Calculated properties

* Al diffusion in bulk Cu: r2SCAN (remark: this method missed its lab check) migration barrier of the Al_Cu–V_Cu complex 0.76 eV